Simulation summary

When rhombohedral CaZr(SO4)3 (R3c) is calculated with DFT (r2SCAN), the mean phonon frequency (Ca) is 234 cm-1, the mean phonon frequency (Zr) is 230 cm-1, the mean phonon frequency (S) is 695 cm-1 and the mean phonon frequency (O) is 499 cm-1.
We ran DFT (r2SCAN) on 3C-SiC (F-43m) and found that its band edge's slope at 300 K (valence edge at a fixed lattice) is 0.11 meV/K, its band edge's zero point shift (valence edge at a fixed lattice) is 120 meV and its band edge's shift at 300 K (valence edge at a fixed lattice) is 136 meV.
When hexagonal Sc2Fe3Si (scandium iron silicide) (P63/mmc) is calculated with DFT (r2SCAN), the rms displacement at 298 K (Sc, c) is 0.071 Å, the rms displacement at 298 K (Sc, perpendicular to c) is 0.071 Å, the rms displacement at 298 K (Fe, c) is 0.063 Å, the rms displacement at 298 K (Fe, perpendicular to c) is 0.064 Å, the rms displacement at 298 K (Si, c) is 0.065 Å and the rms displacement at 298 K (Si, perpendicular to c) is 0.072 Å.
We ran r2SCAN+U and HSE06 on tetragonal spinel CoMn2O4 and found that its strongest infrared line is 501 cm-1, its strongest infrared line's intensity is 2672 km/mol, its total infrared intensity is 4799 km/mol and its highest polar longitudinal frequency is 721 cm-1.